Q: What does DFT (PBE) give for Si3Ge2Sn in P3m1, trigonal (+0.75% uniaxial strain along [1-100])?
A: The E_strain is 0.346 meV atom⁻¹ and the uniaxial normal stress (compression negative) is 0.730 GPa.

Task: estimate the vdW-DF-C09 result for AlIn3P2As2 in Cm, monoclinic (-2% biaxial strain in the (001) plane).
Answer: calculated minimum direct energy gap 0.743 eV

Task: estimate the optB88-vdW result for ZrSSe in P3m1, trigonal.
Answer: polycrystalline shear modulus in the Voigt-Reuss-Hill approximation 23.74 GPa, isotropic Young's modulus in the Voigt–Reuss–Hill (VRH) scheme 58.63 GPa, elastic modulus C11 123.7 GPa, elastic modulus C12 26.93 GPa and elastic modulus C13 10.85 GPa

Q: What does DFT (PBEsol) give for AlHf4ScN2 in P-6m2, hexagonal?
A: The density of states at the Fermi energy is 0.584 states/eV per atom.

Q: What does DFT (PBEsol) give for Al3As2Sb in Imm2 (+1% uniaxial strain along [010])?
A: The E_strain is 0.699 meV atom⁻¹ and the uniaxial normal stress (compression negative) is 0.920 GPa.

Q: What does DFT (PBE) give for Li8SrCdB4O12 in P2/m?
A: The average volume per atom is 10.6 Å3/atom.

Task: estimate the GW (G₀W₀@LDA) result for Te (tellurium) in P3_121, trigonal.
Answer: calculated energy gap 0.60 eV
In experiments on it, the band gap is 0.32 eV (298 K).

Task: estimate the SCAN result for Pb2SeSO6 in Pm, monoclinic.
Answer: effective mass of electrons 0.58 mₑ

Q: What does r2SCAN meta-GGA give for AlTi6SiC4 in P-6m2, hexagonal (+2% biaxial strain in the (0001) plane) (remark: doubtful: the average over energy may be far from the value at the Fermi level itself, and can even change the other way)?
A: The mean density of states in a window of roughly ±0.4 eV centred on EF is 0.303 states/eV per atom.

Task: estimate the MACE-MPA-0 (machine-learned potential) result for MoW in Cmme, orthorhombic (+1% biaxial strain in the (010) plane).
Answer: lowest zone-center optical phonon frequency (negative if imaginary) 95.53 cm⁻¹

Q: What does DFT (PBE) give for Al5N3P2 in R-3m (remark: doubtful: it includes the strain energy of another functional's geometry)?
A: The E_form is -0.53 eV/atom.

Task: estimate the SevenNet-0 (machine-learned potential) result for Nb2EuO6 in P4/mmm, tetragonal.
Answer: lowest zone-center optical phonon frequency (negative if imaginary) -67.61 cm⁻¹